NaMgBiO4 [I-4], pressure: 20 GPa; HSE06; calculated band gap: 2.0 eV
VPt3 [Pm-3m]; r2SCAN (remark: without LO-TO splitting); top optical phonon: 187 cm⁻¹
MgSnTe [F-43m], on the lattice of MgPtTe; v2-sregTM; density of states within about 0.2 eV of the Fermi level: 0.461 states/eV per atom; mean Fermi velocity: 8.169 10⁵ m/s
Sr5MgO6 [C2/m]; HLE17 (remark: doubtful); mean electron mass: 0.62 electron masses
MgZn3S2Se2 [C2]; r2SCAN; static permittivity: 8
Ba2NF [R-3m]; r2SCAN (remark: without LO-TO splitting); top optical phonon: 392 cm⁻¹
VS2 [R3m], -1.2% uniaxial strain along [1-100]; PBEsol+SOC; calculated band gap: 0.0 eV
MgCdSSe [P3m1], at 4 GPa; TPSSh; calculated band gap: 2.4 eV